Computed values

We ran ωB97X-D3(BJ) on the formation of Rh(CH₂CHCH₂)Cl₂(CO)₂ from Rh(CH₂CHCH₂)(CO)₂ and Cl₂ by gas-phase oxidative addition and found that its Hirshfeld partial charge on Rh in the reaction product is 0.38 e.
When Rh(C₂H₄)₂(acac) + H₂S → RhH(C₂H₄)₂(acac)(SH) (gas phase, oxidative addition) (acac: acetylacetonate) is calculated with ωB97X-D3(BJ), the Hirshfeld partial charge on Rh in the reaction product is 0.40 e.